Computed values

Calculations on a free-standing 2.93 nm thick (001) film of TaAs (tantalum arsenide) [I41md] (Ta-terminated upper face, dissimilar lower face, 20 atomic layers, 300 K, current flow along the in-plane <100> axis of lower conductance) with RPBE on rescaled r2SCAN geometries (remark: not checked against measurements) yield a conductance per unit width in the ballistic limit of 7.41 G₀/nm, a ballistic conductance per unit area of 0.194 ×10¹⁵ S/m², a ballistic conductance per area normalized to the bulk value of 4.79, a relative conductivity σ/σ_bulk (constant-τ approximation, same τ for both) of 3.38 and a percentage of ballistic conductance carried by majority-spin electrons of 48 %.
With optB86b-vdW on r2SCAN geometries, we obtain for vacancy-mediated La diffusion in Ni2Si (dinickel silicide) [Pnma] (at a Ni lattice site with a paired Ni vacancy, cell axes ordered b < a < c) (remark: not checked against measurements; the whole cell distorts, so it may depend on the cell's size; activation energies built on it missed their lab check) an Em along [010] of 2.15 eV, an Em (3D), upper bound of 2.25 eV and a highest transition-state energy among the impurity hops, referenced to the ground-state impurity–vacancy complex of 2.13 eV.
With ωB97M-V/SMD//B3LYP-D4, we obtain for the aqueous oxidation of the Si-H bond of Si(OSiH3)(SiH3)2-H (a cluster model of silicon's native oxide) by H2O2 with F⁻ (multi-step oxidation pathway, 3 extra explicit waters, 1 mol L⁻¹ pre-associated etchant) (remark: this method missed its lab check) a Gibbs free energy of the reactant complex relative to the separated reactants at 25 °C of 27.0 kJ/mol, a Gibbs activation energy ΔG‡ of TS1 measured from the separate reactants (2 H transfers with formation of the Si-O bond, 25 °C) of 53.9 kJ/mol, a ΔG(separated reactants → intermediate adduct) at 25 °C of 41.2 kJ/mol, a G(TS2) − G(separated reactants) for H–O bond making, Si–H and O–O bond breaking and H transfer at 25 °C of 98.7 kJ/mol and a ΔG of the product complex vs. separated reactants (25 °C) of -418.1 kJ/mol.
Calculations on an O atom (bonded to 3 In and 1 Ga; 3.72 Å from the defect) at an O vacancy holding one H (charge +1; as H on metal; the missing O was bonded to 4 In; nearest metals In at 2.2 Å, In at 2.2 Å, In at 2.4 Å, In at 2.6 Å and In at 3.6 Å) in indium gallium oxide (amorphous, 2 In per 1 Ga) with HSE06 on r2SCAN geometries (remark: such values missed their lab check; a learned potential made the glass) yield an oxygen-17 quadrupolar coupling C_Q of -1.40 MHz.
With DFT-HSE06, we obtain for S on O's site next to Ta on Hf's site in monoclinic HfO2 [P21/c] (charge 0, spin 1/2, on the O site with 3 Hf at a mean 2.08 Å, about C1 symmetry, nucleus: O with 1 Ta at 2.11 Å and 3 Hf at 2.15 to 2.24 Å, 2.11 Å from the atom with the most spin) an isotropic ¹⁷O HFCC of -0.52 MHz, a uniaxial hyperfine constant b of the oxygen-17 nucleus (A∥ = a + 2b) of -3.05 MHz, a ¹⁷O quadrupole coupling constant of 0.96 MHz, a η_EFG of 0.53, a Voronoi atomic spin population ρ of 0.027 electrons and an integrated p spin density inside the atomic PAW sphere of 0.004 electrons.
Calculations on a Zn atom (bonded to 5 O; to 4 O without the defect; 3.45 Å from the defect) at an O vacancy holding one H (charge -1; as H on metal; the missing O was bonded to 2 In and 2 Zn; nearest metals In at 1.9 Å, Zn at 2.1 Å, Zn at 2.1 Å, In at 2.2 Å and Zn at 3.5 Å) in amorphous In-Zn oxide (In:Zn = 1:2) with DFT-r2SCAN (remark: not checked against measurements; a learned potential made the glass; it may ionize in a larger cell; metals trap two of the electrons, and in HSE06 such forms are almost never as stable as charge +1; without the cell's charged background, about 0.2 eV higher per unit of positive charge; with the core hole its sign may differ) yield an initial-state Zn 1s core-level shift (CLS) from the mean Zn binding energy in the defect-free film of 0.10 eV and an initial-state Zn 1s core-level binding energy shift relative to the same atom in the defect-free structure of -0.03 eV.
With DFT-r2SCAN, we obtain for an O atom (bonded to 3 In, 1 Ga and 1 Zn; 3.67 Å from the defect) at interstitial H (charge -1; as H on metal; nearest metals In at 1.8 Å, In at 2.2 Å, Zn at 2.8 Å, In at 3.2 Å and Ga at 3.4 Å) in a-InGaZnO (In:Ga:Zn = 3:2:1) (remark: such values missed their lab check; a learned potential made the glass; usually not the lowest form at this charge) an oxygen-17 quadrupolar coupling C_Q of -2.72 MHz and a quadrupolar asymmetry of 0.66.
Calculations on an O atom (bonded to 3 Ga; 3.15 Å from the defect) at an O vacancy (charge 0; the missing O was bonded to 1 Ga and 3 Zn; nearest metals Ga at 1.6 Å, Zn at 1.6 Å, Zn at 2.1 Å, Zn at 2.4 Å and Ga at 3.4 Å) in a-InGaZnO (In:Ga:Zn = 1:3:6) with DFT-r2SCAN (remark: not checked against measurements; a learned potential made the glass; with the core hole its sign may differ) yield an initial-state O 1s core-level shift (CLS) from the mean O binding energy in the defect-free film of 0.48 eV and an initial-state O 1s core-level binding energy shift relative to the same atom in the defect-free structure of -0.03 eV.